monoclinic hafnium oxide (space group P2₁/c, monoclinic), cobalt interstitial defect, charge 0, spin 1/2, about C1 symmetry, nucleus: Hf with 7 O at 2.10 to 2.26 Å and 1 Co at 2.75 Å, 2.75 Å from the atom with the most spin | PBEsol on HSE06 geometries | net spin on the atom (in its Voronoi cell) -0.036 electrons
a-InGaZnO₄ at a low density of 5.24 g/cm³, O atom (bonded to 3 In and 1 Zn; 3.58 Å from the defect) at interstitial H (charge -1; as H on metal; nearest metals In at 1.8 Å, In at 2.9 Å, Zn at 3.3 Å, In at 3.4 Å and Zn at 3.5 Å) | r2SCAN (remark: not checked against measurements; a learned potential made the glass; usually not the lowest form at this charge; without the cell's charged background, about 0.2 eV higher per unit of positive charge; with the core hole its sign may differ) | initial-state O 1s binding-energy shift (relative to its element's mean in the defect-free film) -0.18 eV | initial-state O 1s binding-energy shift (relative to the same atom without the defect) -0.18 eV
quartz (silica) (space group P3₂21, trigonal), hydrogen–arsenic defect pair (Hᵢ–As_Si), M_tot = 1 μ_B at q = +1, M_tot = 0 μ_B at q = 0, metastable state at q = +1 | r2SCAN (remark: it has rearranged away from the named sites; one charge is never the lowest (negative U)) | mass-weighted displacement ΔQ between the charge states (+1/0) 3.17 amu^½ Å | largest displacement of an atom between the charge states (+1/0) 0.51 Å
silicon-I, vacancy–boron defect pair (V_Si–B_Si), charge 0, spin 1/2, about Cs symmetry, nucleus: B with 3 Si at 2.03 to 2.04 Å, part of the defect, 4.37 Å from the atom with the most spin | HSE06 | quadrupole coupling eQVzz/h of ¹¹B 4.33 MHz | field-gradient asymmetry η 0.00 | net spin on the atom (in its Voronoi cell) 0.005 electrons | net p spin on the atom (in its PAW sphere) 0.002 electrons
surface reaction RuF₅* + Al* ⟶ RuF₄* + AlF* on the Ru(0001) slab | r²SCAN+rVV10//rev-vdW-DF2 (remark: the same calculation in rev-vdW-DF2 missed its lab check; further bonds break past the saddle) | activation barrier from the separately adsorbed reactants 0.19 eV